HSE06-D3(BJ)//r2SCAN+rVV10 predicts that the reaction SnH4(g) → SnH3* + H* (dissociative adsorption; SnH3 goes to the Si adatom and H to the Si rest atom) at an adatom and the nearest rest atom (bare Si and bare Si) on clean Si(111)-2×2 with adatoms (1.54 nm² cell) (remark: not checked against measurements) has an adsorption energy prior to reaction, negative for binding of -0.43 eV and an energy of reaction from isolated reactants to product, at the best site identified of -2.50 eV.
r2SCAN+rVV10 predicts that the ligand transfer O* + SO2Cl2 → O-SO2Cl* + Cl*, which hands Cl to a top Zn atom (originally bonded to 3 O) on clean wurtzite ZnO(10-10) surface (1.34 nm² surface cell) (remark: not checked against measurements) has a pre-reaction adsorption energy, negative for a bound state of -0.81 eV and a reaction energy with the separated reactants as the zero of energy of -3.12 eV.
r2SCAN+rVV10 gives the etch step (*O)3SiF + HBr(g) → (*O)2SiBrF + *OH (HBr breaking the Si-O back bond) on α-cristobalite SiO2(101) slab terminated by 4.9 single Si–OH groups per nm² of surface (1.63 nm² surface cell) (remark: not checked against measurements) a pre-reaction adsorption energy (negative = favorable) of -0.31 eV, a product energy minus the sum of the isolated reactant energies of 0.83 eV and a ΔEr for the best of the sites examined (separated reactants to product) of 0.14 eV.
RPBE//r2SCAN+rVV10 predicts that the reaction N-GaEt2* + NH3 → N-GaEt(NH2)* + C2H6 (co-reactant's ligand exchange; following N-H* + GaEt3 → N-GaEt2* + C2H6; the grafted Ga is bonded to one N and one NH2 of the surface) on β-Si3N4(0001) with 6.0 NH2 and 6.0 NH per nm² (1.50 nm² cell) (remark: not checked against measurements) has an adsorption energy prior to reaction, negative for binding of -0.10 eV, a net reaction energy including product desorption, from separated reactants to separated products of -0.90 eV, a ΔE_rxn from the separated reactants to the separated products, at the most favourable site found of -1.00 eV, an E(adsorbed products) − E(separated reactants), before desorption of -0.75 eV and a desorption energy of the volatile product of -0.14 eV.